gas-phase reaction Al(CH3)3 → Al(CH2)(CH3) + CH4 by r2SCAN-D4//PBE0-D3(BJ) (remark: not checked against measurements) => 298 K enthalpy of reaction 259.0 kJ/mol
carbon (space group Fd-3m, #227), Pt(C), defect charge -1, spin moment 3 μ_B, phonon-electron scattering not included by r2SCAN + T-matrix and Boltzmann transport (remark: this method missed its lab check on dopants that give free carriers; leaves out scattering by the defect's spin or reorientation; rough, as it's largely extrapolated to long waves) => k_L (300 K, defect conc. 1e21 cm⁻³) 83.9 W/(m·K)
Langmuir–Hinshelwood step HCl* + O* → OH* + Cl* on Al-terminated Al3Ta(110) by harmonic transition-state theory on rev-vdW-DF2 (remark: this method missed its lab check on barriers; no saddle, as the path falls straight to the products) => 200 °C forward rate constant per site at unit coverages, log10(k/s⁻¹) 13.0, 300 °C forward rate constant per site at unit coverages, log10(k/s⁻¹) 13.1, 400 °C forward rate constant per site at unit coverages, log10(k/s⁻¹) 12.8, log10 of the reverse rate constant in s⁻¹ at 300 °C, per site at unit coverages 4.1
Al replacing Ti in the TiN(111)/m-HfO2(001)/TiN(111) MIM stack, in the outermost electrode layer at interface 1, site coordinated by 1 Hf, 3 N and 1 O, areal density 6.3×10¹³ cm⁻² by LAK (remark: one site in one model) => Bader charge of the Al atom 1.21 e
dissociation of adsorbed BO into adsorbed B and O on Ir(111) by r2SCAN+rVV10//rev-vdW-DF2 (remark: the same calculation in rev-vdW-DF2 missed its lab check) => intrinsic activation energy of the surface step, from the adsorbed reactant 2.18 eV
gas-phase dissociative electron attachment e⁻ + BMe(NH3) → B(NH3)⁻ (as loosely held pieces) + CH3 by ωB97M-V//ωB97X-D3(BJ) (remark: not checked against measurements) => thermochemical threshold E_th(0 K) 0.06 eV
Mg in place of Al at the 180° domain wall on (11-20) in wurtzite AlN, the armchair inversion boundary, charge -1, one defect per 107 Å² of wall, wall moving held flat by r2SCAN+rVV10 (remark: not checked against measurements) => intrinsic domain-wall motion barrier (no defect) for the same wall area 2.042 eV
AlCl3(OH2) → AlCl2(OH2) + Cl (gas phase) by r2SCAN-D4//ωB97X-D3(BJ) (remark: not checked against measurements) => ΔE_diss(0 K) 5.14 eV
R-stacked bilayer H-MoTe2 in the AbA BcB configuration, notation starts at the bottom, capitals mark anions, charge added by symmetric dual gating, carriers thermalized at 300 K, structure kept fixed, step is the potential change from the lower vacuum to the upper, each extrapolated to the plane centered between the outermost atoms by rev-vdW-DF2 (remark: the same calculation in r2SCAN+rVV10 missed its lab check) => step in electrostatic potential with 3×10¹³ free holes per cm² -25.8 mV, step in electrostatic potential with 1×10¹³ free holes per cm² -44.0 mV, step in electrostatic potential with 0.3×10¹³ free holes per cm² -53.5 mV, ΔV (undoped) -58.3 mV, potential step at an electron density of 0.3×10¹³ cm⁻² -54.2 mV, potential step at an electron density of 1×10¹³ cm⁻² -45.8 mV
sinoite (disilicon dinitride oxide), Vac(N), M_tot = 0 μ_B at q = -1, M_tot = 1 μ_B at q = -2 by r2SCAN (remark: such barriers missed their lab check, and real ones can be far lower) => height of the crossing point above the initial-state minimum in the configuration coordinate diagram, electron capture at q = -1 0.12 eV, Marcus electron-capture barrier, q = -1 0.12 eV
aqueous equilibrium [HfF5(H2O)2]⁻ + F⁻ ⇌ [HfF6]²⁻ + 2 H2O by ωB97M-V/SMD//B3LYP-D4 with 12 explicit outer waters (remark: this method missed its lab check; the method's mean absolute error on like measurements is 1.8 log units) => log₁₀ K_bind (25 °C) 2.1, standard Gibbs energy of reaction (Δ_rG°) at 25 °C -11.8 kJ/mol
B3 aluminum arsenide, H(i), net charge -1 e by HSE06 => radial distance R of the 2 nearest Al atoms from H 1.88 Å, harmonic hydrogen–aluminum stretch constant for the 2 closest aluminum atoms 0.9 eV/Å², 3rd to 4th shortest H–Al interatomic distance 2.62 Å, H–Al bond-stretching force constant k (3rd–4th closest Al atoms) -0.6 eV/Å², minimum hydrogen–arsenic separation r_min 2.77 Å, bond-stretching force constant k between H and its nearest As neighbor 1.6 eV/Å²
silicon carbide (space group P63mc, #186), (0001) 1SSF(3,1), 4H stacking, Zhdanov sequence taken in the direction of the Si face, electron density of 2×10²⁰ /cm³ in the conduction band by r2SCAN => expansion normal to the fault plane -0.003 Å
gaseous WHCl, name: chlorohydridotungsten by ωB97M-V without VV10//ωB97X-D3(BJ) => permanent electric dipole moment 2.45 D
cyclic CH2CH2CH2CH2CH2CH2 adsorbed on the Co(0001) surface by r2SCAN+rVV10//rev-vdW-DF2 (remark: the same calculation in rev-vdW-DF2 missed its lab check on binding energies) => G_ads (harmonic), 10 Pa, 200 °C 0.38 eV, G_ads (harmonic), 10 Pa, 300 °C 0.60 eV, G_ads (harmonic), 10 Pa, 400 °C 0.82 eV
V_O–N complex near the a-HfO2/a-InGaZn4O7 interface, 2.7 angstroms inside the InGaZn4O7 (amorphous) from interface 1 by HSE06 (remark: one site in one model; a metastable level; the glass itself may hold the carrier; this method missed its lab check) => ε(+1/0) − E_VBM, a-InGaZn4O7 1.50 eV
gaseous Ge(OEt)4, name: tetraethoxygermane by r2SCAN-D4//ωB97X-D3(BJ) (remark: not checked against measurements; the ion is at best metastable) => adiabatic electron affinity (EA_a) 0.18 eV, vertical photodetachment energy of the anion 1.96 eV
the reactant complex of the gas-phase ligand exchange MoCl5 + SiH3N(CH3)2 → Mo(N(CH3)2)Cl4 + SiH3Cl, doublet by PW6B95-D3(BJ)//ωB97X-D3(BJ) (remark: not checked against measurements) => enthalpy at 298 K with respect to the infinitely separated reactants -71.5 kJ/mol
free-standing α-Ga2O3(0001) slab (corundum, R-3c) with 8 cation layers, 5.0 x 5.0 x 13.4 Å reference cell for hkl, uncovered surfaces by r2SCAN+rVV10 (remark: not checked against measurements; the k-mesh can miss a band edge) => electron affinity (EA) based on the bulk conduction band edge, averaged over the top and bottom surfaces 3.70 eV
OH/NH-covered β-Si3N4(0001), with 6.0 OH nm⁻² and 6.0 NH nm⁻², reaction O-H* + Hf(MeCp)2Me2 → O-Hf(MeCp)2Me* + CH4 (Hf(MeCp)2Me2 = dimethylbis(methylcyclopentadienyl)hafnium), supercell area of 1.50 nm² by HSE06-D3(BJ)//r2SCAN+rVV10 (remark: r2SCAN+rVV10 missed its lab check on barriers; the slab has a lower form) => activation energy from the adsorbed state 0.54 eV, E_TS relative to the separated reactants -0.32 eV
Sc5Sn3 (space group P63/mcm, #193), at the r2SCAN equilibrium geometry by PBEsol + Boltzmann transport with a constant mean free path (remark: the same calculation in r2SCAN missed its lab check) => apparent carrier concentration from the magnitude of the mean Hall coefficient at 295 K 1.01 ×10²² cm⁻³, μ_Hall/ℓ (T = 295 K, MFP ℓ in nm) 1.70 cm2/V·s
2H-aluminum nitride, Mg(Al)–B(Al), energetically preferred configuration in each charge state by HSE06 (remark: not checked against measurements) => ε(+/0) − E_v 0.23 eV, pressure coefficient of ε(+1/0) − E_V -6 meV/GPa, d(E_C − E_T)/dp, +1/0 level 50 meV/GPa
an SnS-type monolayer of SnS, at -2% strain along the zigzag axis with the other axis held, relaxed from a polar start by PBEsol (remark: not checked against measurements) => VBM relative to the vacuum level above -4.389 eV, E_CBM w.r.t. the vacuum above the top surface -3.234 eV
the reaction Mo(CO)4* → Mo(CO)3* + CO* on Mo(321) by harmonic transition-state theory on r2SCAN+rVV10//rev-vdW-DF2 (remark: the same calculation in rev-vdW-DF2 missed its lab check on barriers) => 200 °C forward rate constant, log10(k/s⁻¹) 7.1, 300 °C forward rate constant, log10(k/s⁻¹) 8.0, 400 °C forward rate constant, log10(k/s⁻¹) 8.6, log10 of the reverse rate constant in s⁻¹ at 300 °C, per site at unit coverages 2.4
(41-51) twin boundary in WC-type TaN by r2SCAN (remark: not checked against measurements) => work of cohesion of the perfect crystal across the grain-boundary planes 6.43 J/m²
reaction [WO2(C2H4O2)(OH)2(H2O)] + C2H4O2 ⇌ [WO2(C2H4O2)2(OH)2] + H2O in aqueous solution, ligand, in any protonation state: acetate by ωB97M-V/SMD//B3LYP-D4 with no outer waters (remark: not checked against measurements, and ωB97M-V/SMD's mean absolute error on binding constants is 8.1 log units) => log_10 K (25 °C) -2.0, standard Gibbs energy of reaction (Δ_rG°) at 25 °C 11.3 kJ/mol
a-Ga-Zn-O (cation ratio Ga:Zn = 5:1), O atom (bonded to 3 Ga at 1.84 to 2.07 Å), quenched, defect-free, sample ID 2 by HSE06 on r2SCAN geometries (remark: such values missed their lab check; a learned potential made the glass) => C_Q (e²qQ/h) of ¹⁷O 5.53 MHz
dissociative electron ionisation of an isolated AlFI2 molecule giving neutral AlFI, I⁺ and 2 outgoing electrons by ωB97M-V//ωB97X-D3(BJ) (remark: not checked against measurements) => thermochemical threshold E_th(0 K) 13.70 eV
monolayer of MoS2, one impact of a neutral 5 eV H atom, incident along the normal, aimed at a point 0.1 Å from the highest Mo atom, on a line that passes 1.77 Å from S at the top and 1.80 Å from S at the top, slab at 0 K, at the moment of the greatest force on the projectile by PBEsol on r2SCAN geometries (remark: not checked against measurements; one trajectory, not a mean) => potential energy referenced to the undisturbed surface and a distant projectile 4.72 eV
dissociative electron attachment to gas-phase WH2F2 yielding WHF2⁻ + H by r2SCAN-D4//ωB97X-D3(BJ) (remark: not checked against measurements; a ground state's spin is unsure) => thermochemical threshold E_th(0 K) 1.96 eV
germanium-doped 4H-SiC (P6_3mc) containing 1.0×10²¹ cm⁻³ of substitutional Ge_Si (2.08% of that sublattice), periodic array of neutral dopants, site beside 4 C (hexagonal), at the undoped r2SCAN lattice, site symmetry 3m by r2SCAN (remark: not checked against measurements; another form is close in energy, and other methods may prefer it) => relative c-axis expansion expected on cell optimization 0.102 %, linear strain transverse to c on releasing the cell constraint 0.103 %, (Δa/a)/N_dopant 1.02 Å3, calculated E_g(strained) − E_g(unstrained) for the dopant-induced lattice strain alone 0.000 eV
(22-41) twin boundary in WC-type MoP by r2SCAN (remark: not checked against measurements) => Griffith work of fracture to the crystal's plain, relaxed surfaces 3.16 J/m², work of cohesion of the perfect crystal across the grain-boundary planes 5.04 J/m²